Simulation summary

formula & system & method & remark & adsorption energy of the intact molecule, negative when bound [eV] \\
\hline
SiOCH model surface of methylated a-SiO$_{2}$ (2.8 Si-CH$_{3}$/nm², 1.4 OH/nm²) & (tert-butyl)phosphine adsorbed, 1.45 nm² cell & ωB97M-V//r2SCAN+rVV10 & not checked against measurements; one patch of a glass that a learned potential made; the slab may have a lower form & -0.68 \\